Simulation summary

When monoclinic NH₄CN₇ [#4] is calculated with r2SCAN+rVV10, the average on-site IFC (C) is 823 N/m, the average on-site IFC (H) is 248 N/m and the average on-site IFC (N) is 701 N/m.
When α-(UO₂)₂(C₂O₄)(OH)₂·2H₂O is calculated with r2SCAN+rVV10, the average on-site IFC (U) is 776 N/m, the average on-site IFC (H) is 244 N/m, the average on-site IFC (C) is 888 N/m and the average on-site IFC (O) is 378 N/m.
We ran r²SCAN on orthorhombic Ca₃TaN₃ [#63] and found that its average on-site IFC (Ca) is 111 N/m, its average on-site IFC (Ta) is 497 N/m and its average on-site IFC (N) is 188 N/m.
When UPtGa [P-62m] is calculated with r²SCAN, the average on-site IFC (U) is 130 N/m, the average on-site IFC (Pt) is 109 N/m and the average on-site IFC (Ga) is 97 N/m.
When monoclinic In(NO₃)₃ [#9] is calculated with r²SCAN, the average on-site IFC (In) is 217 N/m, the average on-site IFC (N) is 941 N/m and the average on-site IFC (O) is 393 N/m.
When BaLaGa3O7 [Cmm2] is calculated with r²SCAN, the average on-site IFC (Ba) is 107 N/m, the average on-site IFC (La) is 168 N/m, the average on-site IFC (Ga) is 382 N/m and the average on-site IFC (O) is 212 N/m.
When Ba3V2S7 [P63] is calculated with r2SCAN+rVV10, the average on-site IFC (Ba) is 72 N/m, the average on-site IFC (V) is 273 N/m and the average on-site IFC (S) is 112 N/m.
We ran r²SCAN on orthorhombic ZrFeP [#62] and found that its average on-site IFC (Zr) is 202 N/m, its average on-site IFC (Fe) is 128 N/m and its average on-site IFC (P) is 192 N/m.